Computed values

Formula	System	Functional	Remark	Result
loss of one H atom from adsorbed CH₃CH₂OH to the Ir(111) surface, leaving CH₂CH₂OH* and H*	-	harmonic transition-state theory on r2SCAN+rVV10//rev-vdW-DF2	the same calculation in rev-vdW-DF2 missed its lab check on barriers	log₁₀ of the forward rate constant kf (s⁻¹) at 200 °C 7.2; log₁₀ of the forward rate constant kf (s⁻¹) at 300 °C 8.0; log₁₀ of the forward rate constant kf (s⁻¹) at 400 °C 8.6; log10 of the site-normalized backward rate constant in s⁻¹ at unit coverages, 300 °C 5.3; reactive sticking coefficient at 300 °C (log10) -0.4
clean amorphous InGaZnO₄ surface	N atom (in C6H18N3Ti; bonded to 2 C and Ti) of reacted Ti(NMe2)4 (split into C6H18N3Ti (on O and Zn) and C2H6N (on Ga)), areal coverage of 0.86 per square nanometer	PBEsol ΔSCF on r2SCAN+rVV10 geometries	not checked against measurements; one small patch, and a learned potential made the glass; other products may be lower	N 1s binding energy shift relative to N bonded to 2 C and Ti in gas-phase TDMAT 1.65 eV